DFT results

Fe2P-type Pd₂Ge was studied in r²SCAN, where its density equals 10.50 g/cm^3, its ΔE vs. competing phases equals -65 meV/atom, its E_coh per atom equals 4.55 eV per atom and its DOS(EF) equals 0.21 per eV per atom. Experimentally, it has a density of 10.69 g/cm³ (Fe2P type, X-ray density). Sr₂NiPdH₆ [Fm3̄m] was studied in r²SCAN, where its density equals 5.49 g/cm^3, its ΔE vs. competing phases equals -2 meV/atom, its E_coh per atom equals 3.17 eV per atom and its DOS(EF) equals 0.16 per eV per atom. CsGaSb4 [Pnma] was studied in r²SCAN, where its density equals 5.25 g/cm^3, its ΔE vs. competing phases equals -41 meV/atom and its E_coh per atom equals 2.63 eV per atom. BeO [P4₂/mnm] was studied in r²SCAN, where its density equals 2.92 g/cm^3 and its E_coh per atom equals 6.28 eV per atom. In the lab, it shows a density of 2.69 g/cm³ (rutile, high-temperature form, above about 2050 C). In the lab, BeO (P63mc) shows a cohesive energy of 282.8 kcal/mol. K₃C₄S [P3̄m1] was studied in r2SCAN+rVV10, where its density equals 1.66 g/cm^3, its ΔE vs. competing phases equals 53 meV/atom, its E_coh per atom equals 5.03 eV per atom and its DOS(EF) equals 0.16 per eV per atom. HfNbBi2 [Pmma] (no spin) was studied in r2SCAN+D4, where its density equals 10.95 g/cm^3 and its DOS(EF) equals 0.351 per eV per atom. Within r2SCAN+rVV10, AgSn₂As₃ [Cc] is found to have a density of 5.77 g/cm^3, a ΔE vs. competing phases of 39 meV/atom, an E_coh per atom of 3.24 eV per atom and a DOS(EF) of 0.02 per eV per atom. Within r2SCAN+rVV10, ScHfIrPtSb₂ [R3m] is found to have a density of 11.33 g/cm^3, a ΔE vs. competing phases of 13 meV/atom and an E_coh per atom of 6.18 eV per atom. PbU₂O₂ [I4/mmm] was studied in r²SCAN, where its density equals 11.60 g/cm^3, its ΔE vs. competing phases equals -53 meV/atom, its E_coh per atom equals 6.21 eV per atom and its DOS(EF) equals 0.28 per eV per atom. Within r2SCAN+rVV10, Bi₂GaS₄ [P4̄m2] is found to have a density of 5.80 g/cm^3, a ΔE vs. competing phases of 181 meV/atom, an E_coh per atom of 3.29 eV per atom and a DOS(EF) of 0.45 per eV per atom. Within r²SCAN, chalcopyrite BeCN₂ is found to have a density of 3.34 g/cm^3, a ΔE vs. competing phases of 130 meV/atom and an E_coh per atom of 5.71 eV per atom. Within r²SCAN, LaLuTi2O5S2 [I4mm] is found to have a density of 5.46 g/cm^3, a ΔE vs. competing phases of 22 meV/atom and an E_coh per atom of 6.58 eV per atom. TeO2 [P3221] was studied in r²SCAN, where its density equals 4.74 g/cm^3, its ΔE vs. competing phases equals 138 meV/atom and its E_coh per atom equals 3.57 eV per atom. Experimentally, TeO2 (P41212) has a cohesive energy of 241.8 kcal/mol, or 3.495 eV per atom. Experimentally, TeO2 (paratellurite, P41212) has a density of 5.99 g/cm³ (298 K). Within GGA-PBEsol, Fe₆Be₃Ga₂Si₅ [P4/mmm] is found to have a density of 6.37 g/cm^3, a ΔE vs. competing phases of 136 meV/atom and a DOS(EF) of 0.30 per eV per atom. SnWO4 [P2/c] was studied in r2SCAN+U, where its density equals 6.48 g/cm^3 and its ΔE vs. competing phases equals 57 meV/atom. KAlSb₄ [Pnma] was studied in r2SCAN+rVV10, where its density equals 4.66 g/cm^3, its ΔE vs. competing phases equals -20 meV/atom and its E_coh per atom equals 2.95 eV per atom. Ca₆CSb₂O [Fm3̄m] was studied in r²SCAN, where its density equals 3.65 g/cm^3, its ΔE vs. competing phases equals 36 meV/atom and its E_coh per atom equals 4.12 eV per atom. Within r²SCAN, Mg₂ZrAlB₈ [P6/mmm] is found to have a density of 3.69 g/cm^3, a ΔE vs. competing phases of 26 meV/atom, an E_coh per atom of 5.56 eV per atom and a DOS(EF) of 0.13 per eV per atom. Within GGA-PBEsol, Ca₅Sm₂Rh [P2₁/m] is found to have a density of 3.48 g/cm^3 and a DOS(EF) of 1.27 per eV per atom. PbHfO₃ [Pbam] was studied in r²SCAN, where its density equals 10.22 g/cm^3, its ΔE vs. competing phases equals 19 meV/atom and its E_coh per atom equals 6.30 eV per atom. Within r²SCAN, Ti4WSiB2 [I4/mcm] is found to have a density of 6.68 g/cm^3, a ΔE vs. competing phases of 12 meV/atom, an E_coh per atom of 6.19 eV per atom and a DOS(EF) of 0.77 per eV per atom. ottemannite Sn2S3 [Pnma] was studied in r2SCAN+rVV10, where its density equals 4.67 g/cm^3, its ΔE vs. competing phases equals -1 meV/atom and its E_coh per atom equals 3.76 eV per atom. In experiments on it, the density is 4.806 g/cm³ (ottemannite, calculated from X-ray cell). Ni3PH [R-3c] was studied in r²SCAN, where its density equals 7.61 g/cm^3, its ΔE vs. competing phases equals 144 meV/atom, its E_coh per atom equals 4.14 eV per atom and its DOS(EF) equals 0.47 per eV per atom. Within rev-vdW-DF2, Bi₂PTe₃I₃ [P31m] is found to have a density of 6.21 g/cm^3 and a ΔE vs. competing phases of 46 meV/atom.